Simulation summary

## B20 CrSi
r²SCAN results
remark: the magnetic order is undecided
largest site-resolved magnetic moment: 2.04 Bohr magnetons
μ0M: 0.28 T
abs(P(EF)): 6 %
energy change from FM to the most stable non-FM ordering: -21 meV per magnetic atom

## AgSbSe (P21/c)
r2SCAN+rVV10 results
volume per atom: 24.8 Å³/atom